Simulation summary

Crystal, Case, Theory, Remark, Thermochemical threshold at 0 K [eV]
electron ionization of gaseous InF with loss of a neutral fluorine atom to leave In⁺ + 2e⁻, -, CCSD(T)//ωB97X-D3(BJ), not checked against measurements, 11.13
gas-phase DEA reaction CHF=CF + e⁻ → C2HF + F⁻, "parent molecule: 1,2-difluorovinyl radical", ωB97M-V//ωB97X-D3(BJ), not checked against measurements, -0.97
Br⁻ + LaBr(NH2)⁺ ion-pair channel of gas-phase LaBr2(NH2) under electron impact, -, PBE0-D3(BJ)//ωB97X-D3(BJ), not checked against measurements, 6.83
the gas-phase dissociative electron attachment e⁻ + GeMeBr3 → GeMeBr2 + Br⁻, -, CCSD(T)//ωB97X-D3(BJ), not checked against measurements, 0.11
the gas-phase dissociative ionization e⁻ + CHFCl → CHCl + F⁺ + 2 e⁻, -, PBE0-D3(BJ)//ωB97X-D3(BJ), not checked against measurements; a ground state's spin is unsure, 22.48
gas-phase dissociative electron attachment e⁻ + MoO(Me-amd) → MoO⁻ + Me-amd, "Me-amd: N,N'-dimethylacetamidinato", CCSD(T)//ωB97X-D3(BJ), not checked against measurements; some of this molecule's thresholds have a large triples correction; a ground state's spin is unsure, 3.46
the gas-phase dissociative ionization e⁻ + Co(CO)3(NO) → Co(CO)2(NO)⁺ + CO + 2 e⁻, -, ωB97M-V//ωB97X-D3(BJ), not checked against measurements; far from the other functionals; spin-contaminated, 8.47
dissociation of an isolated TiF3Cl molecule into TiF2Cl and F⁻ upon capture of a free electron, -, B2GP-PLYP-D3(BJ)//ωB97X-D3(BJ), not checked against measurements, 2.25
gas-phase EI fragmentation pathway GaOCl + e⁻ → GaO + Cl⁺ + 2e⁻, -, r²SCAN-D4//ωB97X-D3(BJ), not checked against measurements, 16.72
gas-phase EI fragmentation pathway AlHFCl + e⁻ → AlFCl + H⁺ + 2e⁻, -, PBE0-D3(BJ)//ωB97X-D3(BJ), not checked against measurements, 17.03
the gas-phase dissociative electron attachment e⁻ + CaO → Ca + O⁻, -, r²SCAN-D4//ωB97X-D3(BJ), not checked against measurements, 3.23
gas-phase dissociative electron attachment e⁻ + Ru(EtCp)Me(CO)2 → Ru(EtCp)(CO)2⁻ + CH3, -, PBE0-D3(BJ)//ωB97X-D3(BJ), not checked against measurements, 0.54
gas-phase dissociative electron attachment e⁻ + MoCp2H → MoCpH⁻ + Cp, -, r²SCAN-D4//ωB97X-D3(BJ), not checked against measurements, 3.81
the gas-phase dissociative electron attachment e⁻ + Hf(SiMe3)Cl3 → HfCl3 + SiMe3⁻, -, ωB97M-V//ωB97X-D3(BJ), not checked against measurements, 1.83
the gas-phase ion-pair formation e⁻ + C2N2 → NCC⁻ + N⁺ + e⁻, parent molecule: cyanogen, r²SCAN-D4//ωB97X-D3(BJ), not checked against measurements, 20.21
gas-phase ion-pair formation e⁻ + GaMe2(OH2) → GaMe(OH2)⁺ + CH3⁻ + e⁻, -, r²SCAN-D4//ωB97X-D3(BJ), not checked against measurements, 8.47
gas-phase ion-pair formation e⁻ + ZnCpEt → ZnEt⁺ + Cp⁻ + e⁻, -, PBE0-D3(BJ)//ωB97X-D3(BJ), not checked against measurements, 8.19
gas-phase dissociative electron attachment e⁻ + SnMeI → SnMe + I⁻, -, PBE0-D3(BJ)//ωB97X-D3(BJ), not checked against measurements, -0.12
gas-phase EI fragmentation pathway InCl3(CO) + e⁻ → InCl2(CO) + Cl⁺ + 2e⁻, -, ωB97M-V//ωB97X-D3(BJ), not checked against measurements, 16.83
gas-phase dissociative electron attachment e⁻ + In(allyl)3 → In(allyl)2⁻ + allyl, -, B2GP-PLYP-D3(BJ)//ωB97X-D3(BJ), not checked against measurements, 0.02
the gas-phase dissociative ionization e⁻ + MoCl3Br → MoCl3 + Br⁺ + 2 e⁻, -, r²SCAN-D4//ωB97X-D3(BJ), not checked against measurements, 14.90
gas-phase dissociative electron attachment e⁻ + SiMe(NMe2)3 → Si(NMe2)3 + CH3⁻, -, r²SCAN-D4//ωB97X-D3(BJ), not checked against measurements, 3.69
gas-phase dissociative ionization e⁻ + GaMe(NHMe) → Ga(NHMe)⁺ + CH3 + 2 e⁻, -, r²SCAN-D4//ωB97X-D3(BJ), not checked against measurements, 8.91
dissociation of an isolated SnH3(SiH3) molecule into SnH2(SiH3) and H⁻ upon capture of a free electron, -, ωB97M-V//ωB97X-D3(BJ), not checked against measurements, 2.37